Simulation summary

According to DFT-r2SCAN, boron impurity at the (11-22)[1-100] symmetric tilt boundary in hexagonal close-packed ruthenium (solute replacing Ru at 1.2 Å from the GB plane, coverage of 1 atom per 0.95 nm²) (remark: this method missed its lab check) has a segregation energy relative to an interstitial site in bulk Ru (negative = favorable segregation) of 0.43 eV.